| compound | case | functional | remark | transition-state energy referenced to the vapor-phase reactant [eV] |
|---|---|---|---|---|
| O2* dissociation to 2 O* on Ru(10-15) + 2.4 Me-amd/nm² | 1.69 nm² cell, Me-amd: N,N'-dimethylacetamidinate | rev-vdW-DF2 | this method missed its lab check on clean surfaces' barriers; any barrier to entering the layer is left out | -2.45 |
| reaction Ir(cod)(Cp)* → Ir(cyclo[CCHCHCHCH])(cod)* + H* on Ir(111) precovered with 1.2 (Cp) per nm² | 1.61 nm² cell, cod: 1,5-cyclooctadiene | optB88-vdW//rev-vdW-DF2 | the same calculation in rev-vdW-DF2 missed its lab check on clean surfaces' barriers; any barrier to entering the layer is left out | -0.90 |